{"formula": "VMnP", "sg": "P4/nmm, #129", "case": "+1% equibiaxial strain in (110)", "xc": "PBE", "V/N [Å³/atom]": 12}